First-principles data

Formula & System & Functional & Remark & Vacuum potential energy step change from the unmodified surface, relative to the deep-slab potential [eV] \\
\hline
(2×1)-reconstructed Si(100) with one H on every dimer atom after H→Cl exchange of 6.8 per nm² & 1.18 nm^2 surface supercell & r2SCAN+rVV10 & this method missed its lab check on level shifts & 1.07 \\
initially bare monoclinic HfO2(-111), after adsorbing 1.5 HBr per nm² & 1.31 nm² cell & rev-vdW-DF2//r2SCAN+rVV10 & - & 0.15 \\
rearranged model of F-containing a-SiO$_2$ with HF adsorbed at an areal density of 0.7 nm⁻² & 1.45 nm^2 surface supercell & RPBE//r2SCAN+rVV10 & a rebuilt layer, which a real surface needn't reach; one patch of a glass that a learned potential made & -0.22 \\
β-Si$_3$N$_4$(0001) with 6.0 × 10¹⁴ F/cm² and 6.0 × 10¹⁴ NH/cm², after taking up 2.7 × 10¹⁴ HF/cm² & 1.50 nm^2 surface supercell & r2SCAN+rVV10 & a rebuilt layer, which a real surface needn't reach & -0.03 \\
fluorinated monoclinic-phase ZrO$_2$(001), 7.5 bridging F per nm², after adsorbing 3.7 HF per nm² & 1.07 nm^2 surface supercell & r2SCAN+rVV10 & - & 0.07 \\
initially bare bixbyite In$_2$O$_3$(111) surface at hydrogen coverage of 6.8 atoms nm⁻² & 1.78 nm^2 surface supercell & HSE06//r2SCAN+rVV10 & a rebuilt layer, which a real surface needn't reach; electrons probably enter the slab's conduction band, so it's sensitive to the cell and method; its electronic state is in doubt & -0.94 \\
hydroxylated anatase TiO$_2$(001) surface bearing 4.7 terminal OH/nm², after 0.8 OH/nm² were substituted by F & 1.28 nm^2 surface supercell & HSE06//r2SCAN+rVV10 & - & 0.32 \\